Computed values

We ran PBEsol on HSE06 geometries on V_Ga–Si_Ga in GaP (gallium(III) phosphide) (charge 0, spin 1, about Cs symmetry, nucleus: P with 1 Si at 2.23 Å and 2 Ga at 2.38 Å, 3.69 Å from the atom with the most spin) and found that its net spin within the atom's Voronoi cell is 0.084 electrons. When V_O–Ti_Zr in monoclinic zirconium dioxide (charge 0, spin 1, on the O site with 3 Zr at a mean 2.09 Å, about C1 symmetry, nucleus: Zr with 6 O at 2.03 to 2.26 Å, 3.39 Å from the atom with the most spin) is calculated with r²SCAN on HSE06 geometries, the net spin within the atom's Voronoi cell is 0.190 electrons. When N_i–Bi_Si in Si (silicon) (charge +1, spin 1/2, about Cs symmetry, nucleus: Si with 1 N at 1.73 Å and 3 Si at 2.30 to 2.56 Å, with the most spin) is calculated with HSE (remark: sensitive to the k-mesh), the net spin within the atom's Voronoi cell is 0.342 electrons, the s-orbital spin population in the atom's PAW sphere is 0.015 electrons, the p-orbital spin population in the atom's PAW sphere is 0.124 electrons and the N_d↑ − N_d↓ in the atom's PAW sphere is 0.002 electrons. We ran PBEsol on HSE06 geometries on Zr on Hf's site next to Zr on Hf's site in monoclinic HfO2 [P21/c] (charge -1, spin 1/2, about C1 symmetry, nucleus: Zr with 7 O at 2.10 to 2.27 Å, part of the defect, 3.29 Å from the atom with the most spin) and found that its net spin within the atom's Voronoi cell is 0.206 electrons. When Al_Si–Al_Si in 3C-silicon carbide (3C polytype, charge -1, spin 1/2, about C2v symmetry, nucleus: C with 3 Si at 1.85 to 1.87 Å and 1 Al at 2.01 Å, 3.13 Å from the atom with the most spin, mean of 2 alike) is calculated with r²SCAN on HSE06 geometries, the net spin within the atom's Voronoi cell is 0.114 electrons. When Au on Hf's site in HfZrO4 [Pc] (polar orthorhombic phase, Hf and Zr in alternate (001) planes, charge 0, spin 1/2, about C1 symmetry, nucleus: Au with 5 O at 2.00 to 2.20 Å, part of the defect, 2.2 Å from the atom with the most spin) is calculated with HSE, the net spin within the atom's Voronoi cell is 0.335 electrons, the s-orbital spin population in the atom's PAW sphere is 0.008 electrons, the p-orbital spin population in the atom's PAW sphere is 0.005 electrons and the N_d↑ − N_d↓ in the atom's PAW sphere is 0.303 electrons. When Os on Sn's site in rutile SnO2 [P42/mnm] (charge +3, spin 1/2, about D2h symmetry, nucleus: Sn with 6 O at 2.03 to 2.23 Å, 3.8 Å from the atom with the most spin, mean of 4 alike) is calculated with DD-PBE0 on HSE06 geometries, the net spin within the atom's Voronoi cell is 0.002 electrons. We ran r²SCAN on HSE06 geometries on F_O–B_Si in HfSiO4 (hafnium orthosilicate) [I4_1/amd] (charge -1, spin 1/2, about Cs symmetry, nucleus: F with 2 Hf at 2.06 to 2.18 Å, part of the defect, 2.64 Å from the atom with the most spin) (remark: this charge is never the stable one) and found that its net spin within the atom's Voronoi cell is 0.001 electrons. We ran DD-PBE0 on HSE06 geometries on Zn_Ga–Sc_Ga in GaN (gallium(III) nitride) (charge 0, spin 1/2, about Cs symmetry, nucleus: Sc with 4 N at 2.06 Å, part of the defect, 5.05 Å from the atom with the most spin) and found that its net spin within the atom's Voronoi cell is 0.009 electrons. We ran DD-PBE0 on HSE06 geometries on Ru_Al in corundum (aluminum oxide) (charge 0, spin 1/2, about C3 symmetry, nucleus: Ru with 6 O at 2.00 to 2.03 Å, part of the defect and with the most spin) and found that its net spin within the atom's Voronoi cell is 0.845 electrons.